At the DFT (r2SCAN) level, Re_Zn in ordered Mg0.25Zn0.75Se (P-43m) (ordered alloy) (remark: the spin is unsure) shows an unpaired electron count at charge +3 of 2, an unpaired electron count at charge +2 of 1, an unpaired electron count at charge 0 of 1, an unpaired electron count at charge -1 of 4, a local magnetic moment on the Re atom in charge state +3, within its PAW sphere of 1.41 μB and a local magnetic moment on the Re atom in charge state +2, within its PAW sphere of 0.76 μB. At the DFT (r2SCAN) level, Bi_P in ordered In0.25Al0.75P (P-43m) (ordered alloy) shows an unpaired electron count at charge +1 of 1, an unpaired electron count at charge 0 of 0.0 and a local magnetic moment on the Bi atom in charge state +1, within its PAW sphere of 0.34 μB. At the DFT (r2SCAN) level, Rh_Hf in ordered Hf0.5Zr0.5O2 (P21) (ordered alloy) (remark: the spin is unsure) shows an unpaired electron count at charge -3 of 0.0, an unpaired electron count at charge -5 of 0.0, a local magnetic moment on the Rh atom in charge state +3, within its PAW sphere of 0.60 μB, a local magnetic moment on the Rh atom in charge state +2, within its PAW sphere of 1.37 μB, a local magnetic moment on the Rh atom in charge state +1, within its PAW sphere of 1.10 μB and a local magnetic moment on the Rh atom in charge state 0, within its PAW sphere of 0.67 μB. At the DFT (r2SCAN) level, Au_Y in Al3 N4 Y1 (Cm) (ordered alloy) (remark: the spin is unsure) shows an unpaired electron count at charge +2 of 0.0, an unpaired electron count at charge 0 of 2, an unpaired electron count at charge -1 of 1, an unpaired electron count at charge -2 of 0.0, a local magnetic moment on the Au atom in charge state 0, within its PAW sphere of 0.49 μB and a local magnetic moment on the Au atom in charge state -1, within its PAW sphere of 0.25 μB.